Computed values

Calculations on tricarbonyl(trimethylenemethane)ruthenium adsorbed on a full inhibitor layer of (dimethylamino)trimethylsilane (bound by SiMe3(NMe2) + H* → SiC3H9* + C2H7N; 2.0 per nm²), less one molecule per cell, on β-Si3N4(0001) surface terminated with 6.0 OH nm⁻² and 6.0 NH nm⁻² (surface cell area 1.50 nm²) with r²SCAN+rVV10 (remark: the slab has a lower form) yield a shortest carbon–hydrogen distance, from the molecule to the surface of 2.35 angstrom, a vertical distance of the precursor's Ru above the undisturbed layer's highest heavy atom of 1.2 angstrom and a q_Bader of the adsorbed molecule of 0.01 e.